Calculated properties

Calculations on a (10-10) slab of Sc3CoIn in P63/mmc, No. 194 (film thickness 11.8 Å) with DFT-HSE06 yield a work function Φ of 3.43 eV.
With DFT-HSE06, we obtain for a (001) slab of YPo in Fm-3m, No. 225 (film thickness 6.2 Å) a work function Φ of 3.32 eV.
Calculations on the (10-10) surface of YScPd in P-62m (18.3 Å film) with DFT-HSE06 yield a work function Φ of 2.75 eV.
With DFT-r2SCAN, we obtain for a (110) slab of Hf5Rh4Cu in P4/mmm, No. 123 (film thickness 9.2 Å) a work function Φ of 3.98 eV.
With DFT-PBEsol, we obtain for the (010) surface of YWB4 in Pbam (17.4 Å film) a work function Φ of 4.35 eV.
With DFT-r2SCAN, we obtain for a neutral F vacancy (site 2 of 2) in a sheet of ReOF2 (32-atom cell) (remark: doubtful) a work function Φ of 6.80 eV.
With DFT-r2SCAN, we obtain for a (100) slab of BaAuNiSn2 in P4/nmm, No. 129 (film thickness 7.0 Å) a work function Φ of 3.48 eV.
Calculations on a (101) slab of PtAl4Ge in P4/mmm, No. 123 (film thickness 3.4 Å) with DFT-PBEsol yield a work function Φ of 4.08 eV.
With DFT-r2SCAN, we obtain for a slab cut parallel to the (110) plane of Sr3MgIn2 (~9 Å thick) a work function Φ of 3.11 eV.
Calculations on a (110) slab of TaNiGa in I4mm, No. 107 (film thickness 12.1 Å) with DFT-r2SCAN yield a work function Φ of 4.38 eV.
With DFT-r2SCAN, we obtain for a (110) slab of La5Ag4Sn in P4/mmm, No. 123 (film thickness 10.5 Å) a work function Φ of 3.07 eV.
With DFT-PBEsol, we obtain for a (010) slab of Y6PdCu5 in Cmmm, No. 65 (film thickness 7.3 Å) a work function Φ of 3.26 eV.
With DFT-PBEsol, we obtain for the (111) surface of L12 Ni3Ge in Pm-3m (6.1 Å film) a work function Φ of 4.93 eV.
Calculations on the (10-10) surface of In5Bi in R32 (6.6 Å film) with HSE12s (remark: doubtful: the cells may differ in a second way, such as a distortion that only some of them made, so their differences needn't come from the stated change) yield a work function Φ of 3.97 eV.
With DFT-PBEsol, we obtain for a (0001) slab of CrPt3 in P63/mmc, No. 194 (film thickness 4.5 Å) a work function Φ of 5.44 eV.
Calculations on a (010) slab of TaNb2Mo2Si10 in Fmmm, No. 69 (film thickness 8.0 Å) with DFT-r2SCAN yield a work function Φ of 4.34 eV.
Calculations on a (010) slab of TaNbMoP3 in Amm2, No. 38 (film thickness 6.5 Å) with DFT-HSE06 (remark: doubtful: the cells may differ in a second way, such as a distortion that only some of them made, so their differences needn't come from the stated change) yield a work function Φ of 4.28 eV.
Calculations on a (110) slab of VPd2Ag in P4/mmm, No. 123 (film thickness 3.9 Å) with DFT-r2SCAN yield a work function Φ of 4.57 eV.
With DFT-HSE06, we obtain for a (110) slab of Ti2Rh in I4/mmm, No. 139 (film thickness 4.3 Å) a work function Φ of 4.14 eV.
Calculations on a (0001) slab of rhombohedral nickel subselenide (film thickness 14.2 Å) with DFT-r2SCAN yield a work function Φ of 5.27 eV.
Calculations on a (010) slab of Sc3NiZn2 in Cmmm, No. 65 (film thickness 13.7 Å) with DFT-HSE06 yield a work function Φ of 3.93 eV.
Calculations on a (11-20) slab of Ti4GaSn in P-6m2, No. 187 (film thickness 4.6 Å) with rev-vdW-DF2 yield a work function Φ of 4.40 eV.
Calculations on a (101) slab of Y2NiAl4Si2 in I4/mmm, No. 139 (film thickness 8.0 Å) with DFT (LDA) yield a work function Φ of 4.09 eV.
With r²SCAN+D3(BJ)-ATM, we obtain for a free-standing 2D crystal of ordered Hf0.8Zr0.2S0.2Te1.8 in Cm, No. 8 (2-layer slab) a work function Φ of 4.90 eV.
With r²SCAN+D3(BJ)-ATM, we obtain for a (110) slab of Zr2TiCu in P4/mmm, No. 123 (film thickness 4.3 Å) a work function Φ of 3.92 eV.
Calculations on a free-standing 2D crystal of ordered Hf0.5Zr0.5Se0.5Te1.5 in Cm, No. 8 (2-layer slab) with vdW-DF-C09 yield a work function Φ of 4.96 eV.
Calculations on the (10-10) surface of Cu5In in P-62m (11.9 Å film) with DFT-HSE06 (remark: doubtful) yield a work function Φ of 4.33 eV.
With HSEsol, we obtain for a slab cut parallel to the (100) plane of CaPdAuGa2 (thickness: approx. 8 Å, indexing: ordered cell, substitution: Cu for outermost Au) a work function Φ of 3.67 eV.
Calculations on a (10-10) slab of La2PtAs2 in P63/mmc, No. 194 (film thickness 11.3 Å) with DFT-HSE06 yield a work function Φ of 3.20 eV.
Calculations on a (001) slab of Hf2TaGe6 in C222, No. 21 (film thickness 13.8 Å) with DFT-HSE06 yield a work function Φ of 3.83 eV.
Calculations on a (001) slab of RhCo3Ni2Al6 in C2/m, No. 12 (film thickness 12.2 Å) with DFT-PBEsol yield a work function Φ of 4.94 eV.
With DFT-r2SCAN, we obtain for a (101) slab of RhAuIn4 in P4/mmm, No. 123 (film thickness 3.7 Å) a work function Φ of 4.01 eV.